Relaxed structures from a DFT study of a neutral Pb atom on Si's site in clean Si(001)-2×1, strained by −1.5% in its plane

They can include metastable forms and reference structures, such as a clean host or a free molecule. Learned potentials proposed many of the starting structures, and made any amorphous part.

A slab (H32PbSi223), relaxed in r2SCAN+rVV10 with the first 64 atoms held:
256
Lattice="15.1441 0 0 0 15.1441 0 0 0 32.5" pbc="T T F"
H 1.122 1.893 6
H 2.664 1.893 6
H 4.908 1.893 6
H 6.45 1.893 6
H 8.694 1.893 6
H 10.236 1.893 6
H 12.48 1.893 6
H 14.022 1.893 6
H 1.122 5.679 6
H 2.664 5.679 6
H 4.908 5.679 6
H 6.45 5.679 6
H 8.694 5.679 6
H 10.236 5.679 6
H 12.48 5.679 6
H 14.022 5.679 6
H 1.122 9.465 6
H 2.664 9.465 6
H 4.908 9.465 6
H 6.45 9.465 6
H 8.694 9.465 6
H 10.236 9.465 6
H 12.48 9.465 6
H 14.022 9.465 6
H 1.122 13.251 6
H 2.664 13.251 6
H 4.908 13.251 6
H 6.45 13.251 6
H 8.694 13.251 6
H 10.236 13.251 6
H 12.48 13.251 6
H 14.022 13.251 6
Si 0 1.893 6.98
Si 3.786 1.893 6.98
Si 7.572 1.893 6.98
Si 11.358 1.893 6.98
Si 0 5.679 6.98
Si 3.786 5.679 6.98
Si 7.572 5.679 6.98
Si 11.358 5.679 6.98
Si 0 9.465 6.98
Si 3.786 9.465 6.98
Si 7.572 9.465 6.98
Si 11.358 9.465 6.98
Si 0 13.251 6.98
Si 3.786 13.251 6.98
Si 7.572 13.251 6.98
Si 11.358 13.251 6.98
Si 0 0 8.354
Si 3.786 0 8.354
Si 7.572 0 8.354
Si 11.358 0 8.354
Si 0 3.786 8.354
Si 3.786 3.786 8.354
Si 7.572 3.786 8.354
Si 11.358 3.786 8.354
Si 0 7.572 8.354
Si 3.786 7.572 8.354
Si 7.572 7.572 8.354
Si 11.358 7.572 8.354
Si 0 11.358 8.354
Si 3.786 11.358 8.354
Si 7.572 11.358 8.354
Si 11.358 11.358 8.354
Si 1.894 0 9.723
Si 5.679 0 9.729
Si 9.465 0 9.723
Si 13.251 0 9.724
Si 1.893 3.785 9.723
Si 5.679 3.786 9.73
Si 9.465 3.785 9.723
Si 13.251 3.785 9.73
Si 1.893 7.572 9.723
Si 5.679 7.572 9.73
Si 9.465 7.572 9.723
Si 13.251 7.572 9.729
Si 1.893 11.359 9.723
Si 5.679 11.359 9.73
Si 9.465 11.359 9.723
Si 13.251 11.359 9.73
Si 1.893 1.892 11.094
Si 5.679 1.891 11.106
Si 9.464 1.892 11.094
Si 13.251 1.888 11.101
Si 1.893 5.679 11.094
Si 5.679 5.679 11.107
Si 9.465 5.679 11.093
Si 13.251 5.679 11.106
Si 1.893 9.466 11.094
Si 5.679 9.465 11.106
Si 9.465 9.466 11.094
Si 13.251 9.465 11.105
Si 1.893 13.252 11.094
Si 5.679 13.253 11.106
Si 9.464 13.252 11.094
Si 13.251 13.256 11.101
Si 0.004 1.886 12.47
Si 3.78 1.891 12.475
Si 7.578 1.89 12.475
Si 11.354 1.887 12.47
Si 0.007 5.679 12.474
Si 3.778 5.679 12.474
Si 7.58 5.678 12.474
Si 11.351 5.679 12.473
Si 0.007 9.465 12.474
Si 3.778 9.466 12.474
Si 7.58 9.465 12.474
Si 11.351 9.466 12.474
Si 0.005 13.257 12.47
Si 3.779 13.253 12.475
Si 7.579 13.253 12.475
Si 11.353 13.258 12.47
Si 0.009 3.779 13.84
Si 3.778 3.785 13.848
Si 7.588 3.784 13.847
Si 11.357 3.779 13.839
Si 0.008 7.572 13.849
Si 3.768 7.572 13.848
Si 7.582 7.572 13.848
Si 11.342 7.573 13.848
Si 0.009 11.365 13.84
Si 3.778 11.36 13.848
Si 7.588 11.359 13.848
Si 11.357 11.366 13.839
Si 0.01 0 13.855
Si 3.77 0 13.854
Si 7.579 0 13.854
Si 11.339 0 13.854
Si 5.674 0 15.207
Si 13.245 0 15.202
Si 1.889 3.773 15.233
Si 5.684 3.785 15.2
Si 9.48 3.772 15.232
Si 13.256 3.786 15.199
Si 1.888 7.572 15.249
Si 5.674 7.572 15.196
Si 9.461 7.572 15.248
Si 13.246 7.572 15.2
Si 1.889 11.371 15.233
Si 5.684 11.359 15.2
Si 9.48 11.372 15.232
Si 13.256 11.359 15.199
Si 1.891 0 15.258
Si 9.456 0 15.258
Si 1.897 1.896 16.64
Si 5.678 1.896 16.572
Si 9.46 1.896 16.641
Si 13.25 1.894 16.566
Si 1.878 5.661 16.612
Si 5.679 5.68 16.561
Si 9.482 5.66 16.611
Si 13.251 5.679 16.566
Si 1.879 9.484 16.612
Si 5.679 9.464 16.561
Si 9.482 9.485 16.61
Si 13.251 9.465 16.566
Si 1.897 13.248 16.64
Si 5.678 13.249 16.571
Si 9.46 13.249 16.641
Si 13.25 13.25 16.566
Si 7.558 5.649 17.942
Si 3.801 5.652 17.945
Si 3.801 9.491 17.945
Si 7.559 9.496 17.942
Si 3.827 1.896 17.989
Si 7.53 1.899 17.989
Si 11.392 1.895 17.975
Si 15.109 1.897 17.974
Si 11.394 5.681 17.977
Si 15.108 5.68 17.975
Si 11.394 9.462 17.977
Si 15.108 9.465 17.975
Si 3.826 13.248 17.988
Si 7.53 13.246 17.989
Si 11.392 13.248 17.975
Si 15.109 13.248 17.974
Si 3.729 7.571 19.242
Si 7.698 7.572 19.226
Si 11.431 0 19.346
Si 15.115 0 19.341
Si 3.871 0 19.364
Si 7.531 0 19.361
Si 3.821 3.791 19.368
Si 7.487 3.792 19.371
Si 11.389 3.788 19.351
Si 15.063 3.789 19.352
Si 11.458 7.571 19.36
Si 15.099 7.573 19.355
Si 3.821 11.353 19.368
Si 7.487 11.353 19.371
Si 11.389 11.355 19.351
Si 15.063 11.356 19.352
Si 1.918 0.001 20.613
Si 9.488 -0.001 20.614
Si 1.863 3.789 20.617
Si 9.438 3.787 20.619
Si 1.891 7.573 20.624
Si 9.528 7.571 20.628
Si 1.863 11.357 20.617
Si 9.438 11.355 20.619
Si 13.281 0 20.813
Si 13.22 3.788 20.832
Si 13.287 7.572 20.836
Si 13.219 11.356 20.832
Si 5.708 0 20.86
Si 5.646 3.757 20.87
Pb 5.731 7.572 20.903
Si 5.646 11.388 20.87
Si 1.888 1.894 21.964
Si 9.462 1.892 21.966
Si 1.909 5.676 21.979
Si 9.455 5.672 21.983
Si 1.909 9.47 21.978
Si 9.455 9.47 21.982
Si 1.887 13.252 21.966
Si 9.463 13.25 21.967
Si 13.249 1.885 22.229
Si 13.256 5.68 22.249
Si 13.256 9.464 22.248
Si 13.249 13.259 22.23
Si 5.677 1.877 22.279
Si 5.677 13.268 22.28
Si 5.68 5.494 22.452
Si 5.679 9.65 22.452
Si 3.665 1.789 23.533
Si 11.267 1.774 23.5
Si 0.084 1.997 23.505
Si 7.685 2.007 23.539
Si 0.101 5.561 23.521
Si 11.265 5.788 23.518
Si 11.265 9.359 23.517
Si 0.102 9.579 23.52
Si 0.083 13.143 23.507
Si 7.685 13.136 23.538
Si 3.665 13.358 23.534
Si 11.267 13.374 23.501
Si 7.718 5.519 23.609
Si 3.652 5.751 23.6
Si 3.651 9.395 23.6
Si 7.718 9.624 23.609
Si 8.583 0 24.256
Si 2.724 3.76 24.325
Si 10.411 3.773 24.279
Si 0.977 7.57 24.281
Si 8.562 7.571 24.301
Si 2.724 11.386 24.324
Si 10.41 11.375 24.278
Si 0.979 15.142 24.256
Si 3.185 0.001 25.022
Si 10.795 0.002 25.009
Si 0.503 3.766 25.029
Si 10.786 7.574 25.005
Si 0.502 11.375 25.028
Si 8.225 3.742 25.084
Si 3.182 7.573 25.053
Si 8.225 11.401 25.083

A slab (H32PbSi223), relaxed in r2SCAN+rVV10 with the first 64 atoms held:
256
Lattice="15.1441 0 0 0 15.1441 0 0 0 32.5" pbc="T T F"
H 1.122 1.893 6
H 2.664 1.893 6
H 4.908 1.893 6
H 6.45 1.893 6
H 8.694 1.893 6
H 10.236 1.893 6
H 12.48 1.893 6
H 14.022 1.893 6
H 1.122 5.679 6
H 2.664 5.679 6
H 4.908 5.679 6
H 6.45 5.679 6
H 8.694 5.679 6
H 10.236 5.679 6
H 12.48 5.679 6
H 14.022 5.679 6
H 1.122 9.465 6
H 2.664 9.465 6
H 4.908 9.465 6
H 6.45 9.465 6
H 8.694 9.465 6
H 10.236 9.465 6
H 12.48 9.465 6
H 14.022 9.465 6
H 1.122 13.251 6
H 2.664 13.251 6
H 4.908 13.251 6
H 6.45 13.251 6
H 8.694 13.251 6
H 10.236 13.251 6
H 12.48 13.251 6
H 14.022 13.251 6
Si 0 1.893 6.98
Si 3.786 1.893 6.98
Si 7.572 1.893 6.98
Si 11.358 1.893 6.98
Si 0 5.679 6.98
Si 3.786 5.679 6.98
Si 7.572 5.679 6.98
Si 11.358 5.679 6.98
Si 0 9.465 6.98
Si 3.786 9.465 6.98
Si 7.572 9.465 6.98
Si 11.358 9.465 6.98
Si 0 13.251 6.98
Si 3.786 13.251 6.98
Si 7.572 13.251 6.98
Si 11.358 13.251 6.98
Si 0 0 8.354
Si 3.786 0 8.354
Si 7.572 0 8.354
Si 11.358 0 8.354
Si 0 3.786 8.354
Si 3.786 3.786 8.354
Si 7.572 3.786 8.354
Si 11.358 3.786 8.354
Si 0 7.572 8.354
Si 3.786 7.572 8.354
Si 7.572 7.572 8.354
Si 11.358 7.572 8.354
Si 0 11.358 8.354
Si 3.786 11.358 8.354
Si 7.572 11.358 8.354
Si 11.358 11.358 8.354
Si 1.893 0 9.723
Si 5.679 0 9.729
Si 9.465 0 9.723
Si 13.251 0 9.724
Si 1.893 3.785 9.723
Si 5.679 3.786 9.73
Si 9.465 3.785 9.723
Si 13.251 3.785 9.73
Si 1.893 7.572 9.723
Si 5.679 7.572 9.73
Si 9.465 7.572 9.723
Si 13.251 7.572 9.729
Si 1.893 11.359 9.723
Si 5.679 11.359 9.73
Si 9.465 11.359 9.723
Si 13.251 11.359 9.73
Si 1.894 1.892 11.094
Si 5.679 1.892 11.106
Si 9.465 1.892 11.094
Si 13.251 1.888 11.101
Si 1.893 5.679 11.094
Si 5.679 5.679 11.106
Si 9.465 5.679 11.094
Si 13.251 5.679 11.105
Si 1.893 9.466 11.093
Si 5.679 9.465 11.107
Si 9.465 9.465 11.094
Si 13.251 9.465 11.106
Si 1.894 13.252 11.094
Si 5.679 13.253 11.106
Si 9.465 13.252 11.094
Si 13.251 13.256 11.101
Si 0.005 1.886 12.47
Si 3.779 1.891 12.475
Si 7.579 1.891 12.475
Si 11.353 1.887 12.47
Si 0.007 5.678 12.474
Si 3.779 5.679 12.474
Si 7.58 5.678 12.474
Si 11.351 5.679 12.474
Si 0.007 9.465 12.473
Si 3.778 9.466 12.474
Si 7.58 9.466 12.474
Si 11.351 9.466 12.474
Si 0.004 13.257 12.47
Si 3.78 13.254 12.475
Si 7.579 13.253 12.475
Si 11.354 13.258 12.47
Si 0.001 3.778 13.839
Si 3.77 3.785 13.847
Si 7.58 3.784 13.848
Si 11.349 3.779 13.84
Si 0.016 7.572 13.848
Si 3.776 7.573 13.848
Si 7.59 7.572 13.848
Si 11.35 7.572 13.849
Si 0.001 11.365 13.839
Si 3.77 11.36 13.847
Si 7.58 11.359 13.848
Si 11.349 11.365 13.84
Si 0.019 0 13.854
Si 3.779 0 13.854
Si 7.588 0 13.854
Si 11.348 0 13.855
Si 5.684 0 15.207
Si 13.257 0 15.202
Si 1.878 3.772 15.232
Si 5.674 3.785 15.2
Si 9.469 3.773 15.233
Si 13.246 3.785 15.199
Si 1.897 7.572 15.248
Si 5.684 7.572 15.196
Si 9.47 7.572 15.249
Si 13.257 7.572 15.2
Si 1.878 11.372 15.232
Si 5.674 11.359 15.2
Si 9.469 11.371 15.233
Si 13.246 11.358 15.199
Si 1.902 0 15.258
Si 9.467 0 15.258
Si 1.898 1.896 16.641
Si 5.68 1.896 16.572
Si 9.461 1.896 16.641
Si 13.252 1.894 16.566
Si 1.876 5.66 16.61
Si 5.679 5.68 16.561
Si 9.48 5.661 16.612
Si 13.251 5.679 16.566
Si 1.877 9.485 16.611
Si 5.679 9.464 16.561
Si 9.48 9.484 16.612
Si 13.251 9.465 16.566
Si 1.898 13.248 16.641
Si 5.68 13.248 16.571
Si 9.461 13.248 16.64
Si 13.252 13.25 16.566
Si 3.8 5.648 17.942
Si 7.556 5.653 17.945
Si 3.8 9.495 17.942
Si 7.557 9.492 17.945
Si 3.828 1.898 17.989
Si 7.532 1.897 17.989
Si 11.393 1.896 17.974
Si 15.111 1.896 17.975
Si 11.394 5.679 17.975
Si 15.108 5.682 17.977
Si 11.394 9.464 17.975
Si 15.108 9.463 17.977
Si 3.828 13.246 17.988
Si 7.531 13.248 17.989
Si 11.393 13.247 17.974
Si 15.11 13.249 17.975
Si 3.66 7.572 19.226
Si 7.629 7.572 19.242
Si 11.387 -0.001 19.341
Si 15.071 0 19.345
Si 3.827 0 19.36
Si 7.487 0 19.364
Si 3.871 3.792 19.371
Si 7.537 3.792 19.368
Si 11.439 3.788 19.352
Si 15.114 3.789 19.351
Si 11.403 7.571 19.355
Si 15.044 7.572 19.361
Si 3.872 11.352 19.371
Si 7.538 11.353 19.368
Si 11.439 11.355 19.352
Si 15.114 11.356 19.351
Si 1.87 0.001 20.613
Si 9.44 -0.001 20.613
Si 1.92 3.789 20.619
Si 9.495 3.788 20.618
Si 1.83 7.573 20.628
Si 9.467 7.571 20.624
Si 1.92 11.358 20.619
Si 9.496 11.355 20.618
Si 13.221 0 20.813
Si 13.283 3.788 20.832
Si 13.215 7.571 20.836
Si 13.283 11.356 20.832
Si 5.65 0 20.86
Si 5.712 3.757 20.87
Pb 5.627 7.572 20.902
Si 5.712 11.388 20.87
Si 1.895 1.894 21.966
Si 9.471 1.892 21.964
Si 1.904 5.674 21.983
Si 9.449 5.675 21.98
Si 1.903 9.472 21.982
Si 9.449 9.468 21.979
Si 1.896 13.253 21.966
Si 9.471 13.251 21.966
Si 13.254 1.885 22.229
Si 13.246 5.68 22.248
Si 13.246 9.464 22.248
Si 13.253 13.259 22.229
Si 5.681 1.876 22.279
Si 5.681 13.268 22.28
Si 5.679 5.494 22.452
Si 5.679 9.649 22.452
Si 0.091 1.771 23.501
Si 7.694 1.788 23.532
Si 3.672 2.007 23.537
Si 11.274 1.999 23.504
Si 11.257 5.563 23.521
Si 0.093 5.785 23.518
Si 0.093 9.357 23.517
Si 11.256 9.58 23.52
Si 3.673 13.135 23.539
Si 11.275 13.145 23.507
Si 0.091 13.372 23.501
Si 7.693 13.358 23.535
Si 3.641 5.519 23.61
Si 7.706 5.752 23.601
Si 7.707 9.394 23.599
Si 3.64 9.624 23.608
Si 2.774 -0.001 24.255
Si 10.38 0 24.256
Si 0.947 3.77 24.279
Si 8.633 3.76 24.323
Si 2.798 7.571 24.302
Si 10.38 7.572 24.281
Si 0.948 11.372 24.279
Si 8.633 11.385 24.323
Si 0.562 -0.001 25.011
Si 8.174 0.002 25.022
Si 10.854 3.767 25.027
Si 0.574 7.571 25.004
Si 10.854 11.376 25.028
Si 3.133 3.742 25.084
Si 8.175 7.574 25.055
Si 3.134 11.4 25.084

A slab (H32PbSi223), relaxed in r2SCAN+rVV10 with the first 64 atoms held:
256
Lattice="15.1441 0 0 0 15.1441 0 0 0 32.5" pbc="T T F"
H 1.122 1.893 6
H 2.664 1.893 6
H 4.908 1.893 6
H 6.45 1.893 6
H 8.694 1.893 6
H 10.236 1.893 6
H 12.48 1.893 6
H 14.022 1.893 6
H 1.122 5.679 6
H 2.664 5.679 6
H 4.908 5.679 6
H 6.45 5.679 6
H 8.694 5.679 6
H 10.236 5.679 6
H 12.48 5.679 6
H 14.022 5.679 6
H 1.122 9.465 6
H 2.664 9.465 6
H 4.908 9.465 6
H 6.45 9.465 6
H 8.694 9.465 6
H 10.236 9.465 6
H 12.48 9.465 6
H 14.022 9.465 6
H 1.122 13.251 6
H 2.664 13.251 6
H 4.908 13.251 6
H 6.45 13.251 6
H 8.694 13.251 6
H 10.236 13.251 6
H 12.48 13.251 6
H 14.022 13.251 6
Si 0 1.893 6.98
Si 3.786 1.893 6.98
Si 7.572 1.893 6.98
Si 11.358 1.893 6.98
Si 0 5.679 6.98
Si 3.786 5.679 6.98
Si 7.572 5.679 6.98
Si 11.358 5.679 6.98
Si 0 9.465 6.98
Si 3.786 9.465 6.98
Si 7.572 9.465 6.98
Si 11.358 9.465 6.98
Si 0 13.251 6.98
Si 3.786 13.251 6.98
Si 7.572 13.251 6.98
Si 11.358 13.251 6.98
Si 0 0 8.354
Si 3.786 0 8.354
Si 7.572 0 8.354
Si 11.358 0 8.354
Si 0 3.786 8.354
Si 3.786 3.786 8.354
Si 7.572 3.786 8.354
Si 11.358 3.786 8.354
Si 0 7.572 8.354
Si 3.786 7.572 8.354
Si 7.572 7.572 8.354
Si 11.358 7.572 8.354
Si 0 11.358 8.354
Si 3.786 11.358 8.354
Si 7.572 11.358 8.354
Si 11.358 11.358 8.354
Si 1.894 0 9.716
Si 5.68 0 9.731
Si 9.465 0 9.722
Si 13.251 0 9.731
Si 1.893 3.785 9.722
Si 5.679 3.785 9.731
Si 9.465 3.786 9.723
Si 13.251 3.785 9.731
Si 1.893 7.572 9.72
Si 5.679 7.572 9.73
Si 9.465 7.572 9.723
Si 13.251 7.572 9.73
Si 1.893 11.359 9.722
Si 5.679 11.359 9.731
Si 9.465 11.359 9.723
Si 13.251 11.359 9.731
Si 1.894 1.888 11.088
Si 5.68 1.893 11.109
Si 9.465 1.892 11.093
Si 13.25 1.892 11.109
Si 1.893 5.68 11.09
Si 5.679 5.679 11.107
Si 9.465 5.679 11.093
Si 13.251 5.679 11.107
Si 1.893 9.465 11.09
Si 5.679 9.465 11.107
Si 9.465 9.465 11.093
Si 13.251 9.465 11.107
Si 1.894 13.256 11.087
Si 5.68 13.252 11.109
Si 9.465 13.252 11.093
Si 13.25 13.252 11.109
Si 0.012 1.886 12.469
Si 3.775 1.888 12.471
Si 7.582 1.892 12.477
Si 11.348 1.892 12.476
Si 0.01 5.678 12.472
Si 3.776 5.68 12.472
Si 7.58 5.679 12.475
Si 11.35 5.679 12.474
Si 0.01 9.465 12.472
Si 3.776 9.465 12.472
Si 7.58 9.465 12.475
Si 11.35 9.466 12.474
Si 0.012 13.258 12.469
Si 3.775 13.256 12.471
Si 7.582 13.252 12.477
Si 11.347 13.252 12.476
Si 0.027 3.778 13.837
Si 3.769 3.783 13.84
Si 11.347 3.786 13.85
Si 0.012 7.572 13.847
Si 3.768 7.573 13.847
Si 7.58 7.572 13.849
Si 11.342 7.573 13.848
Si 0.027 11.365 13.837
Si 3.769 11.362 13.84
Si 11.347 11.359 13.85
Si 0.007 0 13.855
Si 3.768 0 13.854
Si 7.581 0 13.854
Si 11.338 0 13.854
Si 7.591 3.786 13.85
Si 7.591 11.357 13.85
Si 5.674 0 15.204
Si 13.242 0 15.205
Si 5.674 3.779 15.182
Si 13.268 3.77 15.177
Si 5.672 7.572 15.196
Si 9.461 7.572 15.249
Si 13.249 7.572 15.193
Si 5.675 11.365 15.182
Si 13.268 11.373 15.177
Si 1.886 0 15.256
Si 9.458 0 15.258
Si 1.898 3.786 15.251
Si 9.47 3.79 15.257
Si 1.889 7.572 15.252
Si 1.898 11.359 15.251
Si 9.47 11.354 15.257
Si 5.668 5.666 16.544
Si 13.272 5.659 16.532
Si 5.668 9.478 16.545
Si 13.272 9.485 16.533
Si 1.889 1.895 16.64
Si 5.673 1.899 16.562
Si 9.461 1.897 16.643
Si 13.245 1.895 16.567
Si 1.896 5.679 16.638
Si 9.467 5.687 16.643
Si 1.896 9.465 16.638
Si 9.467 9.457 16.643
Si 1.889 13.249 16.64
Si 5.673 13.245 16.562
Si 9.461 13.247 16.643
Si 13.245 13.248 16.566
Si 11.428 5.654 17.942
Si 11.428 9.488 17.943
Si 3.821 1.894 17.978
Si 7.526 1.906 17.976
Si 11.39 1.897 17.984
Si 15.1 1.896 17.978
Si 3.827 5.679 17.977
Si 7.515 5.666 17.958
Si 15.108 5.679 17.973
Si 3.828 9.465 17.977
Si 7.516 9.479 17.959
Si 15.108 9.466 17.973
Si 3.821 13.25 17.977
Si 7.526 13.239 17.976
Si 11.39 13.246 17.984
Si 15.1 13.249 17.977
Si 11.658 7.571 19.232
Si 7.508 0 19.33
Si 15.097 0 19.348
Si 7.396 7.572 19.283
Si 3.858 0 19.352
Si 11.422 -0.001 19.356
Si 3.819 3.788 19.353
Si 7.485 3.797 19.365
Si 11.39 3.795 19.363
Si 15.058 3.791 19.353
Si -0.001 7.572 19.351
Si 3.867 7.572 19.357
Si 7.485 11.348 19.365
Si 11.39 11.349 19.363
Si 3.82 11.356 19.353
Si 15.058 11.354 19.353
Si 1.908 0 20.606
Si 1.862 3.786 20.608
Si 9.434 3.754 20.623
Si 1.934 7.572 20.609
Si 1.862 11.36 20.607
Si 9.434 11.387 20.624
Si 9.451 15.142 20.586
Pb 9.565 7.569 20.67
Si 5.698 0 20.836
Si 13.269 0.001 20.834
Si 5.643 3.788 20.847
Si 13.219 3.787 20.844
Si 5.643 11.357 20.847
Si 13.219 11.358 20.844
Si 5.678 7.573 20.864
Si 13.345 7.573 20.854
Si 9.437 1.857 21.94
Si 9.438 13.284 21.941
Si 1.883 1.893 21.959
Si 1.896 5.679 21.958
Si 1.896 9.467 21.957
Si 1.883 13.252 21.96
Si 13.239 1.892 22.249
Si 9.468 5.467 22.184
Si 9.469 9.671 22.182
Si 13.239 13.253 22.25
Si 5.675 1.891 22.253
Si 5.684 5.672 22.276
Si 13.254 5.676 22.269
Si 5.685 9.473 22.276
Si 13.254 9.469 22.268
Si 5.675 13.254 22.254
Si 3.675 1.781 23.51
Si 11.222 1.795 23.469
Si 0.09 2.004 23.512
Si 7.666 2.015 23.518
Si 0.111 5.563 23.519
Si 3.679 5.79 23.52
Si 3.679 9.357 23.519
Si 0.112 9.578 23.517
Si 0.09 13.137 23.513
Si 7.667 13.128 23.518
Si 3.676 13.367 23.511
Si 11.223 13.355 23.471
Si 7.624 5.538 23.637
Si 7.625 9.607 23.637
Si 11.33 5.776 23.66
Si 11.329 9.374 23.658
Si 8.552 0 24.23
Si 2.79 3.784 24.261
Si 10.377 3.799 24.312
Si 0.998 7.571 24.26
Si 8.529 7.572 24.31
Si 2.789 11.363 24.26
Si 10.377 11.351 24.314
Si 0.981 15.142 24.254
Si 3.193 0.002 25.009
Si 10.761 0.003 24.977
Si 0.578 3.78 25.014
Si 3.207 7.574 25.015
Si 0.577 11.361 25.015
Si 8.136 3.732 25.114
Si 10.744 7.575 25.064
Si 8.137 11.413 25.115
